Calculated properties

When In₂B₂N₂SbAs (Cm) is calculated with DFT-r2SCAN, the mean In-site bond distance (CN = 3) is 2.201 Å.